Si(100)-(2×1), with one NH2 and one H on each dimer, and every NH2 on the same side of the row, surface N atom (bonded to 2 H and Si, and to Mg of the adsorbate; level with the adsorbate-free surface's top heavy atom; one of 2 alike) beside intact adsorbed MgCp2, coverage 0.85 per nm² by HSE06 ΔSCF on r2SCAN+rVV10 geometries (remark: its lab check passed, but had no case like this; partly dissociated, with a bond stretched by over 18%) => N 1s XPS peak position on a binding-energy scale zeroed at the adsorbate-free surface's vacuum level and calibrated with one measured line 402.68 eV
alpha-quartz SiO2, arsenic-on-silicon substitution neighboring the oxygen self-interstitial, q = 0, S = 1/2, approximately C1 symmetry by DD-PBE0 on HSE06 geometries => N↑ − N↓ summed over all As atoms -0.02 electrons, N↑ − N↓ summed over all O atoms 1.03 electrons, N↑ − N↓ summed over all Si atoms 0.00 electrons
Si–Si scission by aqueous NH4⁺/HF2⁻ in Si(OH)3-SiH3 (Si cluster model), 3 additional explicit water molecules, 1 M preassociated etchant, alternative associative pathway, not the lowest path found by ωB97M-V/C-PCM//B3LYP-D4 (remark: this method missed its lab check) => Δ‡G at 25 °C (greatest increase from the reactants or any preceding local minimum) 110.6 kJ/mol
bare W(110), MoCl5 adsorbed on a full inhibitor layer of bis(dimethylamino)dimethylsilane (bound by SiMe2(NMe2)2 → SiC4H12N* + C2H6N*; 1.3 per nm²), 1.48 nm² cell, gas at 10 Pa by transition-state theory on rev-vdW-DF2//r2SCAN+rVV10 (remark: not checked against measurements; the adsorbed precursor is ionized, so this holds only at about one per cell; with estimated vibrations) => log10 of the equilibrium fractional coverage by the intact molecule at 400 °C, ignoring reactions -1.6
reaction Mo(CH2CHCH2)Cp(CO)2* → Mo(CH2CHCH)Cp(CO)2* + H* on Mo(110) by harmonic transition-state theory on rev-vdW-DF2 (remark: this method missed its lab check on barriers; it probably has a faster way to split) => log10 of the forward rate coefficient in s⁻¹ at 200 °C 6.5, log10 of the forward rate coefficient in s⁻¹ at 300 °C 7.8, log10 of the forward rate coefficient in s⁻¹ at 400 °C 8.8, log10 of the backward rate constant in site⁻¹ s⁻¹ at 300 °C and unit coverages -3.0, common logarithm of the reaction probability per molecule striking the surface from the gas at 300 °C 0.0
monoclinic InGaZnO4 (P2/m, No. 10), gallium on the zinc site neighboring a missing zinc atom, Ga and Zn ordered in rows, charge 0, spin 1/2, about Cs symmetry, nucleus: In with 6 O at 2.12 to 2.22 Å, 2.22 Å from the atom with the most spin by DFT-HSE06 (remark: this charge is never the stable one; the isotropic part lacks core polarization) => smallest-magnitude principal value of the ¹¹⁵In hyperfine tensor -144 MHz, intermediate-magnitude principal value of the ¹¹⁵In hyperfine tensor -144 MHz, largest-magnitude principal value of the ¹¹⁵In hyperfine tensor -145 MHz
orthorhombic HfSi2 (Cmcm, No. 63), oxygen at an interstitial site by LAK + defect scattering theory (remark: not checked against measurements) => average residual resistivity per at.% over crystal directions, dilute limit 34.2 μΩ cm per at.%
amorphous indium gallium zinc oxide with an atomic ratio of In:Ga:Zn = 3:1:2, Zn atom (bonded to 4 O; 2.61 Å from the defect) at an O vacancy holding two H (charge +2; as one H on metal and a hydroxyl; the missing O was bonded to 2 In and 1 Ga; nearest metals Ga at 1.8 Å, In at 2.2 Å, In at 2.4 Å, Ga at 3.4 Å and Zn at 3.5 Å) by HSE06 on r2SCAN geometries (remark: such values missed their lab check; a learned potential made the glass) => electric quadrupole interaction constant C_Q(⁶⁷Zn) 21.0 MHz
cubic In2O3 (Ia-3) doped with 1.9×10²¹ cm⁻³ Ta (6.25% of the In sites), periodic supercell, dopant charge state q = 0, site next to 6 O, undoped r2SCAN cell parameters, site point group 2, SOC not included by LAK on r2SCAN geometries (remark: not checked against measurements; another form is close in energy, and other methods may prefer it; a negative gap means that bands overlap; its carriers just fill a band of the ordered array, and might be free in a random alloy) => theoretical HOMO–LUMO gap of the doped supercell over the sampled k-points -0.093 eV
gaseous Y(EtCp), name: (ethylcyclopentadienyl)yttrium by binary-encounter-Bethe (BEB) theory on Hartree-Fock orbitals with an ωB97M-V threshold (remark: not checked against measurements; Hartree-Fock's electronic state may differ from DFT's; a ground state's spin is unsure) => ⟨σ_ion v⟩ for Maxwellian electrons at kT_e = 2 eV 5.9e-15 m³/s, ⟨σ_ion v⟩ for Maxwellian electrons at kT_e = 3 eV 2.1e-14 m³/s, ⟨σ_ion v⟩ for Maxwellian electrons at kT_e = 5 eV 6.8e-14 m³/s, ⟨σ_ion v⟩ for Maxwellian electrons at kT_e = 10 eV 2.2e-13 m³/s
pair of neutral B and Xe atoms in vacuum, spin treatment: unrestricted, state: lowest found by scalar-relativistic r2SCAN => expectation value of the total spin-squared operator S² at r = 1 Å 3.76, expectation value of the total spin-squared operator S² at r = 1.1 Å 3.76, expectation value of the total spin-squared operator S² at r = 1.2 Å 3.76, expectation value of the total spin-squared operator S² at r = 1.3 Å 3.76, expectation value of the total spin-squared operator S² at r = 1.4 Å 3.76, expectation value of the total spin-squared operator S² at r = 1.5 Å 3.76
β-Si3N4, migration of the potassium interstitial, path: the lowest for long-range travel along one line, charge +1 by DFT-PBEsol (remark: not checked against measurements) => lowest principal value of the elastic dipole difference, saddle point minus orientation-averaged ground state (positive = expansive) -0.6 eV, middle principal value of the elastic dipole difference between the transition state and the orientational average of the ground state, positive for expansion 0.6 eV, max. principal value of the migration dipole tensor, transition state minus orientational average of the ground state (> 0 for expansion) 0.6 eV